{"compound": "phosphorus at the Σ5 (310)[001] symmetric tilt grain boundary in fcc copper", "system": "one solute per 0.81 nm² of boundary area", "method": "DFT-r2SCAN", "remark": "only its sign was checked against measurements", "Rice-Wang embrittlement energy per solute atom, signed negative for embrittlers and positive for cohesion enhancers, solute not redistributed after cleavage [eV]": -0.59, "change in work of separation per area, solute retained at the site exposed by cleavage [J/m2]": -0.12}
{"compound": "reaction C(OH)2(g) + e⁻ → C(OH)(g) + OH⁻(g)", "method": "CCSD(T)//ωB97X-D3(BJ)", "remark": "not checked against measurements", "thermochemical onset at 0 K [eV]": 2.86}
{"compound": "gas-phase reaction WF6 + B(OH)(OSiH3)2 → W(OB(OSiH3)2)F5 + HF", "system": "second reactant: a molecular model of boron's hydroxyl; surface modeled: silica", "method": "transition-state theory with Eckart tunneling on PW6B95-D3(BJ)//ωB97X-D3(BJ)", "remark": "not checked against measurements", "log₁₀[k∞(100 °C)/(cm³ molec⁻¹ s⁻¹)]": -26.3, "log₁₀[k∞(200 °C)/(cm³ molec⁻¹ s⁻¹)]": -24.0, "log₁₀[k∞(300 °C)/(cm³ molec⁻¹ s⁻¹)]": -22.4, "log₁₀[k∞(400 °C)/(cm³ molec⁻¹ s⁻¹)]": -21.3}
{"compound": "the gas-phase dissociative electron attachment e⁻ + TiCl2(NH3) → TiCl(NH3)⁻ + Cl", "method": "r2SCAN-D4//ωB97X-D3(BJ)", "remark": "not checked against measurements", "thermochemical onset at 0 K [eV]": 4.50}
{"compound": "hcp metallic lead", "system": "relaxed using the r2SCAN functional", "method": "HSE06 + Boltzmann transport with a constant relaxation time", "remark": "the same calculation in r2SCAN missed its lab check on Hall coefficients for a constant mean free path; a component's sign depends on the scattering that is assumed", "normal Hall coefficient at 295 K (low field along a, negative for n-type conduction) [×10⁻¹⁰ m³/C]": -0.179, "low-field ordinary RH (295 K, H ∥ c) [×10⁻¹⁰ m³/C]": 0.143, "ordinary ⟨RH⟩ (295 K, B → 0, orientation average) [×10⁻¹⁰ m³/C]": -0.072}
{"compound": "N occupying the oxygen site in amorphous 1:4:1 In-Ga-Zn oxide", "system": "O site originally coordinated by three Ga atoms at 1.81, 1.93 and 1.94 Å", "method": "DFT-r2SCAN", "remark": "a learned potential made the glass; not checked against measurements, and a related check on crystals missed; a single hole may be bound too weakly; one site in one model; includes a lasting rearrangement of the glass", "correlation energy U [eV]": -0.25}
{"compound": "melt-quenched amorphous InGaZnO4 (quench rate 270 K/ps)", "system": "H atom (neighbours Ga at 1.71 Å (which has 3 O), Zn at 1.76 Å (3 O); nearest O at 2.60 and 2.73 Å) at an O vacancy holding one H (charge 0; as H on metal; the missing O was bonded to 1 In, 1 Ga and 2 Zn; nearest metals Ga at 1.8 Å, Zn at 2.1 Å, In at 2.4 Å, Zn at 2.6 Å and Ga at 2.6 Å)", "method": "LAK on r2SCAN geometries", "remark": "a learned potential made the glass; this form is never the stable one in HSE06", "atomic s spin population ρs in the PAW sphere [electrons]": 0.006}
{"compound": "Al0.25Ga0.75N(0001)–Al2O3 interface structure", "system": "N atom (bonded to 1 Al at 1.91 Å and 3 Ga at 1.94 to 1.97 Å; 3.2 Å from the defect's centre; 6.1 Å into the Al0.25Ga0.75N from the interface at the N face (000-1) of Al0.25Ga0.75N) at an N vacancy (charge +1; 6.1 Å into the Al0.25Ga0.75N from the interface at the N face (000-1) of Al0.25Ga0.75N) in a stack", "method": "r2SCAN ΔSCF on HSE06 geometries", "remark": "atoms' shifts narrowly missed their lab check; one small model of the interface; the glass has partly ordered", "N 1s XPS chemical shift relative to the average binding energy inside defect-free Al0.25Ga0.75N [eV]": 0.42}
{"compound": "clean molybdenum (110) surface", "system": "reaction Mo(NMe2)4 → C8H23MoN4* + H* (by C-H scission; Mo(NMe2)4 = tetrakis(dimethylamido)molybdenum) at a full inhibitor layer of aniline (bound by aniline → C6H6N* + ½ H2; 2.6 per nm²), less one molecule per cell,, 1.54 nm² surface unit cell", "method": "r2SCAN+rVV10", "partial charge of the reacting Mo atom at the transition state from Bader analysis [e]": 0.19, "partial charge of the reacting C atom at the transition state from Bader analysis [e]": 0.16, "partial charge of the reacting H atom at the transition state from Bader analysis [e]": -0.19}
{"compound": "gas-phase reaction SbCl2(OiPr) → SbCl2 + OiPr", "method": "a collision-limit estimate on PBE0-D3(BJ)", "remark": "not checked against measurements", "upper limit of log10 k∞ (k∞ in s⁻¹) at 200 °C": -13.1, "upper limit of log10 k∞ (k∞ in s⁻¹) at 300 °C": -7.3, "upper limit of log10 k∞ (k∞ in s⁻¹) at 400 °C": -3.3}
{"compound": "Rh2Si", "space_group": "Pnma", "system": "(111) surface, outer planes as cut: Si/Si/Rh/Rh at depths of 0.0/0.2/0.3/0.5 Å, axes: 5.5 × 3.9 × 7.4 Å", "method": "optB88-vdW//rev-vdW-DF2", "remark": "not checked against measurements", "γ_surf (at mid-range chemical potentials) [J/m2]": 2.10}
{"compound": "gaseous CBr2", "system": "name: dibromomethylene", "method": "r2SCAN-D4//ωB97X-D3(BJ)", "adiabatic ionization potential [eV]": 8.58}
{"compound": "a free-standing (110) film of 8 cation layers cut from polar orthorhombic (Pca21) ZrO2", "system": "polar axis c, with 3 H2O taken up on each face per 37 Å² cell", "method": "LDA on r2SCAN+rVV10 geometries", "remark": "not checked against measurements", "relative energy ΔE taking the bulk m-phase (P21/c) and isolated H2O at 0 K as zero [meV per cation]": -164.4, "bulk energy difference ΔE, parent phase minus monoclinic (P21/c) phase [meV per cation]": 40.1}
{"compound": "beta-trisilicon tetranitride", "system": "Mg atom occupying a Si lattice site, charge -1, spin 1/2, about Cs symmetry, nucleus: Si with 4 N at 1.64 to 1.77 Å, 3.52 Å from the atom with the most spin, mean of 2 alike", "method": "r2SCAN on HSE06 geometries", "remark": "the isotropic part lacks core polarization", "isotropic part of the ²⁹Si hyperfine tensor [MHz]": 4.05, "²⁹Si dipolar hyperfine coupling T (A∥ = a_iso + 2T) [MHz]": -0.38}
{"compound": "hydroxylated monoclinic HfO2(-111), with 2.3 terminal OH and 2.3 bridging OH per nm²", "system": "surface O atom (bonded to 3 Hf, and to Hf of the adsorbate; 1.3 Å below the adsorbate-free surface's top heavy atom) beside the adsorbed product of the step O-Hf(OMe)3* + H2O → O-Hf(OH)(OMe)2* + MeOH (earlier: Hf(OMe)4 monomer binds at O-H and loses OMe as MeOH), coverage 0.76 per nm²", "method": "PBEsol ΔSCF on r2SCAN+rVV10 geometries", "remark": "its lab check passed, but had no case like this; the product may have lower forms", "O 1s binding energy (referenced to the vacuum level of the adsorbate-free surface, calibrated to one measured line) [eV]": 535.47, "XPS chemical shift of O 1s from the substrate component [eV]": 0.13}
{"compound": "aqueous reaction in which NH3 breaks the Ge-Ge bond of the Ge model cluster Ge(GeH3)(OH)2-GeH3", "system": "adduct-free direct pathway, 1 M etchant, 3 added explicit waters", "method": "LC-ωPBE-D3(BJ)/SMD//B3LYP-D4", "remark": "this method missed its lab check; the change with temperature is unreliable; ωB97M-V's barriers for Ge and SiGe are far above those from measured etch rates", "common logarithm of the transition-state theory (TST) rate per bond per second in 1 molar etchant at 80 °C": -8.9}
{"compound": "gaseous GeHI3", "system": "name: triiodogermane", "method": "r2SCAN-D4//ωB97X-D3(BJ)", "remark": "not checked against measurements", "AIE (cation rearranges) [eV]": 9.01, "EA_adiab [eV]": 2.32}
{"compound": "nickel–lead neutral-atom pair in isolation", "system": "lowest of the calculated electronic states", "method": "scalar-relativistic r2SCAN", "E_HOMO at R = 0.8 Å [eV]": -5.77, "E_HOMO at R = 0.9 Å [eV]": -5.22, "E_HOMO at R = 1 Å [eV]": -5.18, "E_HOMO at R = 1.1 Å [eV]": -5.45, "E_HOMO at R = 1.2 Å [eV]": -5.03, "E_HOMO at R = 1.3 Å [eV]": -4.58}
{"compound": "the gas-phase ion-pair formation e⁻ + HOCH2CH2OH → CH2OH⁺ + CH2OH⁻ + e⁻", "system": "parent molecule: ethylene glycol", "method": "B2GP-PLYP-D3(BJ)//ωB97X-D3(BJ)", "remark": "not checked against measurements", "thermochemical onset at 0 K [eV]": 11.32}
{"compound": "cubic carbon", "space_group": "Fd-3m", "system": "substitutional Nb atom, relaxed off-site Nb configuration, +1 charge state", "method": "DFT-r2SCAN", "on-site IFC of Nb (softest axis) [eV/Å²]": 32.5, "on-site force constant of Nb along the intermediate principal axis [eV/Å²]": 68.9, "on-site force constant of Nb along the stiffest direction [eV/Å²]": 68.9}
{"compound": "hexagonal YNi4B", "space_group": "P6/mmm", "method": "DFT-PBEsol", "remark": "not checked against measurements", "(ħω_p,a)² [eV²]": 7.96, "(ħω_p,c)² [eV²]": 24.0}
{"compound": "dissociative electron ionisation of isolated HfCl2(NH2)2 (products: HfCl2(NH2), NH2⁺, 2 e⁻)", "method": "r2SCAN-D4//ωB97X-D3(BJ)", "remark": "not checked against measurements", "thermochemical onset at 0 K [eV]": 15.51}
{"compound": "gas-phase reaction Si(CH3)3(OCH3) + Si(OH)(OSiH3)3 → Si(CH3)3(OSi(OSiH3)3) + CH3OH", "system": "second reactant: a molecular model of a lone silanol; surface modeled: silica", "method": "transition-state theory with Eckart tunneling on ωB97M-V//ωB97X-D3(BJ)", "remark": "not checked against measurements", "log10(k∞/k_coll) at 100 °C": -20.8, "log10(k∞/k_coll) at 200 °C": -18.1, "log10(k∞/k_coll) at 300 °C": -16.4, "log10(k∞/k_coll) at 400 °C": -15.2}
{"compound": "splitting of Al(C2H5)2* into Al(C2H5)* + C2H5* on the mixed aluminum/nickel-terminated NiAl(110) surface", "method": "r2SCAN+rVV10//rev-vdW-DF2", "remark": "this method puts whole depositions too far uphill", "ΔrE for separately adsorbed species [eV]": 0.33}